Computed values

| crystal | system | functional | remark | result |
|---|---|---|---|---|
| adsorbate-free Cu(111) | O atom (bonded to C; one of 3 alike) of intact adsorbed Co(CO)3(NO), at a coverage of 1.14/nm² | RPBE ΔSCF on r²SCAN+rVV10 geometries | its lab check passed, but had no case like this | core-level O 1s binding energy (from the Fermi level, calibrated to one measured line) 532.31 eV |
| hydroxylated α-Al2O3(0001), with 15.3 bridging OH per nm² | surface O atom (bonded to H and 2 Al, and to Al of the adsorbate; donating 2 H bonds to O; 0.1 Å above the adsorbate-free surface's top heavy atom) beside the adsorbed product of the step O-AlMe(OiPr)* + H2O2 → O-Al(OMe)(OiPr)* + H2O (earlier: AlMe2(OiPr) monomer binds at O-H and loses Me as CH4), coverage 0.73 per nm² | r²SCAN ΔSCF on r²SCAN+rVV10 geometries | its lab check passed, but had no case like this; the product may have lower forms | core-level O 1s binding energy (from the vacuum level of the adsorbate-free surface, calibrated to one measured line) 536.21 eV; core-level O 1s binding-energy shift (relative to the substrate's own line) 1.97 eV; initial-state part of the O 1s shift (relative to the substrate's own line) 1.37 eV; final-state (screening) part of the O 1s shift (relative to the substrate's own line) 0.60 eV |
| hydroxylated monoclinic ZrO<sub>2</sub>(001) surface (7.5 bridging OH/nm²) | surface O atom (bonded to H and 2 Zr, and to Zr of the adsorbate; level with the adsorbate-free surface's top heavy atom) beside the adsorbed product of the step O-H* + ZrCp(NMe2)3 → O-Zr(C5H5)(NMe2)2* + HNMe2, at a coverage of 0.93/nm² | r²SCAN ΔSCF on r²SCAN+rVV10 geometries | its lab check passed, but had no case like this; the product may have lower forms | core-level O 1s binding energy (from the vacuum level of the adsorbate-free surface, calibrated to one measured line) 536.97 eV; core-level O 1s binding-energy shift (relative to the substrate's own line) 1.95 eV; initial-state part of the O 1s shift (relative to the substrate's own line) 0.96 eV; final-state (screening) part of the O 1s shift (relative to the substrate's own line) 0.99 eV |
| adsorbate-free Co(0001) | O atom (bonded to C) of intact adsorbed CO, at a coverage of 1.19/nm² | RPBE ΔSCF on r²SCAN+rVV10 geometries | - | core-level O 1s binding energy (from the Fermi level, calibrated to one measured line) 530.69 eV |
| hydroxylated anatase TiO<sub>2</sub>(001) surface (4.7 terminal OH/nm²) | surface O atom (bonded to Ti; accepting 2 H bonds from O; 0.2 Å below the adsorbate-free surface's top heavy atom) beside reacted 1,3-dimethylimidazol-2-ylidene (turned into C5H9N2 (with H from the slab, with no bond to the surface)), at a coverage of 0.78/nm² | HSE06 ΔSCF on r²SCAN+rVV10 geometries | the real surface's full reconstruction is left out; other products may be lower | core-level O 1s binding energy (from the vacuum level of the adsorbate-free surface, calibrated to one measured line) 535.08 eV; core-level O 1s binding-energy shift (relative to the substrate's own line) -0.67 eV |
| adsorbate-free W(110) | O atom (bonded to C, and to 2 W of the surface) of intact adsorbed CF3COOH, at a coverage of 0.88/nm² | RPBE ΔSCF on r²SCAN+rVV10 geometries | its lab check passed, but had no case like this | core-level O 1s binding energy (from the Fermi level, calibrated to one measured line) 531.74 eV |
| Pt(111)-electrode/monoclinic HfO<sub>2</sub>(010)/Pt(111)-electrode structure | O atom (bonded to 3 Hf at 1.99 to 2.16 Å; 2.7 Å from the defect's centre; 4.4 Å into the monoclinic HfO2(010) from the electrode's outer plane) at H on O's site (1.7 Å into the monoclinic HfO2(010) from the electrode's outer plane) in a stack | r²SCAN ΔSCF | atoms' shifts narrowly missed their lab check; one small model of the interface; the oxide's binding energies are probably too high | core-level O 1s binding energy (from the Fermi level, calibrated to one measured line) 530.22 eV |
| amorphous Al2O3 between Pt(111) electrodes | O atom (bonded to 4 Al at 1.82 to 2.16 Å; 2.8 Å into the amorphous Al2O3 from the electrode's outer plane) in a stack | PBEsol ΔSCF on r²SCAN geometries | atoms' shifts narrowly missed their lab check; one small model of the interface; the oxide's binding energies are probably too high | core-level O 1s binding energy (from the Fermi level, calibrated to one measured line) 530.52 eV |
| adsorbate-free Mo(110) | O atom (bonded to C and Si, and to Mo of the surface; one of 2 alike) of intact adsorbed (3-aminopropyl)triethoxysilane, at a coverage of 0.65/nm² | r²SCAN ΔSCF on r²SCAN+rVV10 geometries | its lab check passed, but had no case like this | core-level O 1s binding energy (from the Fermi level, calibrated to one measured line) 533.07 eV |
| OH-terminated α-cristobalite SiO<sub>2</sub>(101) bearing 4.9 single Si–OH groups per square nanometer | surface O atom (bonded to Si, and to Zn of the adsorbate; 0.2 Å below the adsorbate-free surface's top heavy atom) beside the adsorbed product of the step O-ZnMe* + O3 → O-Zn(OOOMe)* (earlier: ZnMe2 binds at O-H and loses Me as CH4), at a coverage of 0.61/nm² | PBEsol ΔSCF on r²SCAN+rVV10 geometries | its lab check passed, but had no case like this; the product may have lower forms | core-level O 1s binding energy (from the vacuum level of the adsorbate-free surface, calibrated to one measured line) 536.48 eV; core-level O 1s binding-energy shift (relative to the substrate's own line) -1.46 eV |
| OH-terminated m-HfO<sub>2</sub>(-111) (terminal OH: 2.3 nm⁻², bridging OH: 2.3 nm⁻²) | surface O atom (bonded to 2 Hf, and to W of the adsorbate; 0.6 Å below the adsorbate-free surface's top heavy atom) beside intact adsorbed WCl6, at a coverage of 0.76/nm² | PBEsol ΔSCF on r²SCAN+rVV10 geometries | its lab check passed, but had no case like this; at best metastable, as a reacted form is lower; a bond of the surface opens | core-level O 1s binding energy (from the vacuum level of the adsorbate-free surface, calibrated to one measured line) 536.55 eV; core-level O 1s binding-energy shift (relative to the substrate's own line) 1.21 eV |
| bare Cu<sub>2</sub>O (111) substrate | surface O atom (bonded to Cu, and to C and Ga of the adsorbate; 1.1 Å above the adsorbate-free surface's top heavy atom) beside reacted GaMe3 (split into C2H6Ga (on O) and CH3O (with O from the slab, with no bond to the surface)), at a coverage of 0.81/nm² | PBEsol ΔSCF on r²SCAN+rVV10 geometries | its lab check passed, but had no case like this; another termination may be more stable; the surface is metastable, as it has a lower form; includes a rearrangement of the slab; other products may be lower | core-level O 1s binding energy (from the vacuum level of the adsorbate-free surface, calibrated to one measured line) 536.70 eV; core-level O 1s binding-energy shift (relative to the substrate's own line) 0.69 eV |
| Ge(100)-2×1 surface saturated with H–Ge–Ge–OH dimers, all oriented the same way within a row | surface O atom (bonded to Ge, and to Zr of the adsorbate; level with the adsorbate-free surface's top heavy atom) beside the adsorbed product of the step O-H* + ZrCp(NMe2)3 → O-Zr(C5H5)(NMe2)2* + HNMe2, at a coverage of 0.78/nm² | r²SCAN ΔSCF on r²SCAN+rVV10 geometries | its lab check passed, but had no case like this; the product may have lower forms | core-level O 1s binding energy (from the vacuum level of the adsorbate-free surface, calibrated to one measured line) 534.65 eV |
| bare wurtzite ZnO(10-10) surface | surface O atom (bonded to 3 Zn, and to C of the adsorbate; 0.3 Å below the adsorbate-free surface's top heavy atom) beside intact adsorbed HCOOH, at a coverage of 0.75/nm² | r²SCAN ΔSCF on r²SCAN+rVV10 geometries | at best metastable, as a reacted form is lower | core-level O 1s binding energy (from the vacuum level of the adsorbate-free surface, calibrated to one measured line) 536.72 eV; core-level O 1s binding-energy shift (relative to the substrate's own line) 1.26 eV; initial-state part of the O 1s shift (relative to the substrate's own line) 0.67 eV; final-state (screening) part of the O 1s shift (relative to the substrate's own line) 0.59 eV |
| β-Si<sub>3</sub>N<sub>4</sub> (0001) facet functionalized with NH<sub>2</sub> at 6.0/nm² and NH at 6.0/nm² | O atom (in a molecule with no bond to the surface; bonded to C; accepting an H bond from N, accepting an H bond from O) of intact adsorbed 2,2,6,6-tetramethyl-3,5-heptanedione (enol), at a coverage of 0.67/nm² | PBEsol ΔSCF on r²SCAN+rVV10 geometries | its lab check passed, but had no case like this; less sure, as electrons probably drifted into a level that the hole pulls down | core-level O 1s binding energy (from the vacuum level of the adsorbate-free surface, calibrated to one measured line) 536.39 eV |
| TiN(111), with a full layer of O in the places of the next N, and H on one O in three | surface O atom (bonded to 3 Ti, and to Al of the adsorbate; level with the adsorbate-free surface's top heavy atom; one of 2 alike) beside the adsorbed product of the step O-H* + AlMe3 → O-AlMe2* + CH4, coverage 1.08 per nm² | PBEsol ΔSCF on r²SCAN+rVV10 geometries | its lab check passed, but had no case like this; an idealized termination; the product may have lower forms | core-level O 1s binding energy (from the Fermi level, calibrated to one measured line) 530.93 eV |